{"compound": "CdAs2", "space_group": "I4122", "method": "DD-r2SCANH with spin-orbit coupling", "smallest vertical gap relative to the band gap Eg, both from DD-r2SCANH [eV]": 0.53}
{"compound": "Mn3Bi", "space_group": "Cmcm", "method": "DFT-r2SCAN", "incompressibility [GPa]": 62}
{"compound": "Ca2VO3", "space_group": "P-3m1", "method": "r2SCAN+U with the gap of HSE06, with independent particles", "193 nm k value of the film": 0.33, "index of refraction of the film at 193 nm": 2.38}
{"compound": "Cu6AlSi", "space_group": "Pmm2", "method": "DFT-r2SCAN", "total magnetic moment per atom [μ_B/atom]": 0.00}
{"compound": "ordered Mg2.5Zn0.5Sb2", "space_group": "P3m1", "system": "temperature: 300", "method": "Boltzmann equation in r2SCAN", "mean κ_lat at T = 300 K obtained by solving the phonon Boltzmann equation with r2SCAN force constants [W m⁻¹ K⁻¹]": 1.01, "κ_lat along the lowest-conductivity axis (T = 300 K, BTE, r²SCAN) [W m⁻¹ K⁻¹]": 0.83, "anisotropy factor κ_lat(max)/κ_lat(min) at T = 300 K from the BTE with the r2SCAN meta-GGA": 1.34, "mean ratio of phonon line width to phonon frequency at 300 K (DFT-BTE, r2SCAN) [%]": 7.38, "wave-like tunneling fraction of the lattice thermal conductivity at 300 K from the Boltzmann transport equation with r2SCAN [%]": 22.06}
{"compound": "CaIn2Te3", "space_group": "P-3m1", "method": "r2SCAN+rVV10", "volume [A^3/atom]": 30.6}
{"compound": "GeW2O6", "space_group": "C2/c", "method": "r2SCAN+U", "largest atom-resolved magnetic moment [Bohr magnetons]": 0.39, "volume magnetization μ0M [T]": 0.00, "energy advantage of parallel spin alignment over the best alternative arrangement [meV per magnetic atom]": -3}
{"compound": "Lu3Au3Bi4", "space_group": "I-43d", "system": "temperature: 300, bands: hse06, carriers: holes, doping: 19", "method": "AMSET without the carriers' screening of phonons (r2SCAN's bands fitted to HSE06's, with spin-orbit coupling)", "S (AMSET, p = 10¹⁹ cm⁻³, T = 300 K) [μV K⁻¹]": 407, "AMSET power factor S²σ at optimal hole doping at 300 K [μW/(cm K²)]": 106.8, "p-type PF_max (AMSET, best axis, 300 K) [μW/(cm K²)]": 106.8, "best-to-worst-axis S²σ ratio at 300 K from AMSET, at the hole concentration that maximises the best-axis S²σ": 1.0, "maximum p-type thermoelectric figure of merit at 300 K (assumed κL)": 1.17}
{"compound": "Hf2Zr2Os2PdPtSb4 (010) surface", "space_group": "Pmm2", "method": "DFT-r2SCAN", "γ_surf [J/m2]": 1.74}
{"compound": "Cs3InSb2", "space_group": "C2/m", "system": "temperature: 300", "method": "Boltzmann equation in r2SCAN", "r²SCAN-calculated mean κph at 300 K [W m⁻¹ K⁻¹]": 0.21, "κ_lat along the lowest-conductivity axis (T = 300 K, BTE, r²SCAN) [W m⁻¹ K⁻¹]": 0.14, "anisotropy factor κ_lat(max)/κ_lat(min) at T = 300 K from the BTE with the r2SCAN meta-GGA": 1.71, "mean ratio of phonon line width to phonon frequency at 300 K (DFT-BTE, r2SCAN) [%]": 7.60, "wave-like tunneling fraction of the lattice thermal conductivity at 300 K from the Boltzmann transport equation with r2SCAN [%]": 38.00}
{"compound": "Sm5Mg14Bi5", "space_group": "P4/mmm", "method": "DFT-r2SCAN", "remark": "4f moments left out", "total magnetic moment per atom [μ_B/atom]": 0.00}
{"compound": "InGaAlBiSb2", "space_group": "P3m1", "method": "DFT-r2SCAN", "volume [A^3/atom]": 32.2}
{"compound": "Tl2Sn2S5", "space_group": "C2/c", "method": "r2SCAN+rVV10", "mass density [g/cc]": 5.73, "formation energy ΔEcp relative to the most competing phases [meV atom⁻¹]": 10, "E_coh per atom [eV per atom]": 3.51, "lab value": "density = 5.73 g/cm³ (X-ray density, X-ray diffraction)"}
{"compound": "CsRb4SnP3", "space_group": "P21/c", "method": "r2SCAN+rVV10", "lattice thermal conductivity along the a axis at 300 K from the Boltzmann transport equation with r2SCAN [W m⁻¹ K⁻¹]": 0.38, "κL along b at 300 K (r2SCAN, phonon BTE) [W m⁻¹ K⁻¹]": 0.40, "κL along c at 300 K (r2SCAN-BTE) [W m⁻¹ K⁻¹]": 0.36, "phonon MFP at 50% of cumulative κL at 300 K from the Boltzmann transport equation with r2SCAN [nm]": 16.4, "lattice contribution to the thermal conductivity at 300 K (directional average, single isotope per element, r2SCAN + BTE) [W m⁻¹ K⁻¹]": 0.38, "four-phonon scattering rate of heat-carrying phonons normalized to their total rate at 300 K (Boltzmann equation, r2SCAN functional) [%]": 11.9}
{"compound": "perovskite-type YRh3B", "space_group": "Pm-3m", "method": "r2SCAN+rVV10", "incompressibility [GPa]": 199}
{"compound": "Te5Se", "space_group": "P2/c", "method": "DFT-HSE06", "computed lowest direct bandgap [eV]": 1.31}
{"compound": "Zr2Al5Si", "space_group": "P-4m2", "system": "spin-orbit: if heavy", "method": "DFT-r2SCAN", "300 K resistivity of 8-nm-wide square nanowires from r2SCAN, corrected for spin-orbit interaction where applicable [μΩ·cm]": 46.9}
{"compound": "MgWMoN4", "space_group": "P2/m", "system": "temperature: 300", "method": "DFT-r2SCAN", "lattice thermal conductivity along the most conductive direction at 300 K (BTE, r2SCAN) [W m⁻¹ K⁻¹]": 87.91, "lattice contribution to the thermal conductivity at 300 K (directional average, single isotope per element, r2SCAN + BTE) [W m⁻¹ K⁻¹]": 65.94, "four-phonon scattering rate of heat-carrying phonons normalized to their total rate at 300 K (Boltzmann equation, r2SCAN functional) [%]": 1.5, "phonon MFP at 50% of cumulative κL at 300 K from the Boltzmann transport equation with r2SCAN [nm]": 150.8, "lattice thermal conductivity along the a axis at 300 K from the Boltzmann transport equation with r2SCAN [W m⁻¹ K⁻¹]": 56.53, "κL along b at 300 K (r2SCAN, phonon BTE) [W m⁻¹ K⁻¹]": 87.91}
{"compound": "Bi2ZnO6", "space_group": "P42/mnm", "method": "DFT-r2SCAN", "incompressibility [GPa]": 148}
{"compound": "A15 W3Si (100) surface", "method": "DFT-r2SCAN", "γ_surf [J/m2]": 2.90}
{"compound": "LiTi4Ru6SnSb3", "space_group": "R3m", "system": "no spin", "method": "r2SCAN+rVV10", "computed lowest direct bandgap [eV]": 0.92}
{"compound": "Sm8Bi", "space_group": "I4/mmm", "method": "r2SCAN+rVV10", "volume [A^3/atom]": 32.4}
{"compound": "ordered Cd0.75Zn0.25S", "space_group": "I-42m", "system": "carriers: electrons, level: amset, length: 16, thickness: 5, oxide: 1, gates: 2, supply: 0.7, off: -8", "method": "DFT-r2SCAN", "subthreshold swing (SS) of the n-channel transistor [mV per decade]": 66, "drain-induced barrier lowering (DIBL) of the n-channel transistor [mV/V]": 35, "electron mobility μe in the channel direction [cm²/Vs]": 289, "1/τ_POP of channel electrons [per ps]": 32.8}
{"compound": "CaSnO3", "space_group": "Pnma", "system": "temperature: 300", "method": "Boltzmann equation in PET-MAD, on a structure that the potential relaxed and DFT didn't", "direction-averaged lattice thermal conductivity at 300 K from the phonon BTE with a machine-learning interatomic potential [W m⁻¹ K⁻¹]": 6.90, "BTE-calculated κ_latt in the direction of easiest heat flow at 300 K (ML interatomic potential) [W m⁻¹ K⁻¹]": 7.61, "Boltzmann-transport lattice thermal conductivity κl along the poorest-conducting direction at 300 K from a machine-learned force field [W m⁻¹ K⁻¹]": 5.98, "κph anisotropy ratio (max/min, 300 K, MLFF + BTE)": 1.27, "MLIP-BTE average κ_lat at 300 K with no isotope scattering [W m⁻¹ K⁻¹]": 6.96, "average phonon linewidth-to-frequency ratio at 300 K from the Boltzmann transport equation with a machine-learned interatomic potential [%]": 1.77, "lab value": "thermal conductivity = 0.0327 W/(cm K) (318.7 K, specimen density 5.08 g/cm3, 0.57% water absorption)"}
{"compound": "In2GeTe3", "space_group": "Immm", "method": "DFT-r2SCAN", "incompressibility [GPa]": 48}
{"compound": "Au5Sn", "space_group": "R32", "method": "r2SCAN with the coupling to phonons", "Sommerfeld constant γ from r2SCAN [mJ/(mol K²)]": 6.07}
{"compound": "KAg3Au2", "space_group": "Cmmm", "method": "DFT-r2SCAN", "total magnetic moment per atom [μ_B/atom]": 0.00}
{"compound": "Cr4Ti5GeO18", "space_group": "P-1", "method": "HSEsol", "total magnetic moment per atom [μ_B/atom]": 0.00}
{"compound": "DyBiSbAsSe6", "space_group": "P21/m", "method": "r2SCAN+rVV10", "mass density [g/cc]": 6.13, "formation energy ΔEcp relative to the most competing phases [meV atom⁻¹]": 50}
{"compound": "Pd4Cu5", "space_group": "I4/mmm", "method": "DFT-r2SCAN", "mass density [g/cc]": 10.44, "formation energy ΔEcp relative to the most competing phases [meV atom⁻¹]": 42, "E_coh per atom [eV per atom]": 4.07, "density of states at the Fermi energy [per eV per atom]": 0.48}
{"compound": "AgCu4CdSn2Te4Se4 (101) surface", "space_group": "P-42m", "method": "DFT-PBEsol", "vacuum work function [eV]": 4.96}
{"compound": "KNaCaSiS4", "space_group": "P21212", "method": "DFT-HSE06", "computed lowest direct bandgap [eV]": 4.46, "mass density [g/cc]": 2.28, "formation energy ΔEcp relative to the most competing phases [meV atom⁻¹]": 17}